Simulation summary

## As2 Ga1 In1 O1 Rb2 [Cm], at 3 GPa
WC results
remark: doubtful
hole conductivity effective mass (directional harmonic mean): 0.346 mₑ

## C6Br4S4 [P21/c]
rVV10 results
hole conductivity effective mass (directional harmonic mean): 1.185 mₑ

## Cu2ZnCdGa2S6 [P1], +2.4% biaxial strain in the (001) plane, other dimensions held
PBEsol results
remark: doubtful: the gap is so narrow that the bands may be inverted
hole conductivity effective mass (directional harmonic mean): 0.255 mₑ

## SeO2 [Aea2]
r2SCAN+D3(BJ) results
remark: doubtful
hole conductivity effective mass (directional harmonic mean): 1.619 mₑ